Calculated properties

Crystal; Space group; Case; Method; Remark; Result
MgZnNa4Si2Se8; Amm2; at 3 GPa; mBJ; doubtful; hole eff. mass (directional harmonic avg.) 1.165 m0
La2SbO2; I4/mmm; -; PBEsol; -; volume per atom 22 A^3/atom